First-principles data

Task: estimate the PBE+D3 result for SnCd5S2Se4 [P3m1].
Answer: mean atomic volume 28.5 A^3/atom

Q: What does DFT-r2SCAN give for Al3GaAs3Sb [R3m]?
A: The hole eff. mass (directional harmonic avg.) is 0.250 mₑ, the Hill-averaged shear modulus GH is 41.16 GPa, the VRH Young's modulus is 102.8 GPa, the C11 is 129.8 GPa and the C12 is 39.70 GPa.